{"formula": "NaCaP", "sg": "#216", "xc": "DFT-LDA", "bulk elastic modulus [GPa]": 43}
{"formula": "La2CuC", "sg": "Immm", "xc": "DFT (PBEsol)", "bulk elastic modulus [GPa]": 41}